compound & space group & system & functional & remark & result \\
\hline
NiSi$_2$ & #225 & Pd diffusion by exchange with a vacancy, substitutional on the Si site, paired with a Si vacancy, chemical potentials limited by the elemental phases or spontaneous vacancy formation, competing compounds neglected & PBEsol on r2SCAN geometries & the same calculation in r2SCAN missed its lab check; a lower, disordered structure isn't counted; may not be converged with the cell's size; diffusion in real samples may be far faster & activation energy of diffusion with equilibrium vacancies, Ni-rich 2.03 eV; activation energy of diffusion with equilibrium vacancies, Si-rich 2.70 eV \\
IrSi & #62 & Pd diffusion by exchange with a vacancy, substitutional on the Ir site, paired with an Ir vacancy, b < a < c setting, chemical potentials limited by the elemental phases or spontaneous vacancy formation, competing compounds neglected & optB86b-vdW on r2SCAN geometries & the same calculation in r2SCAN missed its lab check; an upper bound; diffusion in real samples may be far faster & activation energy of diffusion with equilibrium vacancies, Ir-rich 4.54 eV; activation energy of diffusion with equilibrium vacancies, Si-rich 3.24 eV \\
RuSi & #221 & Mn diffusion by exchange with a vacancy, substitutional on the Ru site, paired with a Ru vacancy, chemical potentials limited by the elemental phases or spontaneous vacancy formation, competing compounds neglected & RPBE on r2SCAN geometries & the same calculation in r2SCAN missed its lab check; an upper bound; sensitive to the numerical settings; diffusion in real samples may be far faster & activation energy of diffusion with equilibrium vacancies, Ru-rich 4.89 eV; activation energy of diffusion with equilibrium vacancies, Si-rich 4.42 eV \\
ScAl & #221 & In diffusion by exchange with a vacancy, In_Sc + V_Sc start, lowest-energy pair with In on the Al site, rich limits from the elemental phases or spontaneous vacancy formation, competing phases ignored & PBEsol on r2SCAN geometries & the same calculation in r2SCAN missed its lab check; the whole cell distorts, so it may depend on the cell's size; an upper bound; diffusion in real samples may be far faster & activation energy of diffusion with equilibrium vacancies, Sc-rich 2.71 eV; activation energy of diffusion with equilibrium vacancies, Al-rich 1.77 eV \\
TiSi & #62 & Li diffusion by exchange with a vacancy, replacing silicon, paired with a silicon vacancy, axes b < c < a, rich limits from the pure elements or spontaneous vacancy formation, competing compounds not considered & optB86b-vdW on r2SCAN geometries & the same calculation in r2SCAN missed its lab check; diffusion in real samples may be far faster & activation energy of diffusion with equilibrium vacancies, Ti-rich 3.59 eV; activation energy of diffusion with equilibrium vacancies, Si-rich 5.14 eV \\
Re & #194 & Be diffusion by exchange with a vacancy, Re-site substitutional–vacancy pair, vacancy also on the Re site & DFT (r2SCAN) & this method missed its lab check on differences between solutes & intrinsic diffusion activation energy (equilibrium vacancies) 4.64 eV; activation energy of diffusion at a fixed vacancy concentration 1.38 eV \\
TiTaN$_2$ & #141 & Sb diffusion by exchange with a vacancy, atomically ordered alloy, impurity substituting for nitrogen and paired with a vacant nitrogen site & DFT (r2SCAN) & this method missed its lab check; diffusion in real samples may be far faster & activation energy of diffusion with equilibrium vacancies, referenced to N$_2$ 4.21 eV \\
NbAl3 & I4/mmm & Au migration by the vacancy mechanism, on Al's site, paired with a vacancy of Al, rich limits set by the pure elements or spontaneous vacancies, ignoring other compounds & PBEsol on r2SCAN geometries & the same calculation in r2SCAN missed its lab check; diffusion in real samples may be far faster & activation energy of diffusion with equilibrium vacancies, Nb-rich 3.54 eV; activation energy of diffusion with equilibrium vacancies, Al-rich 4.11 eV \\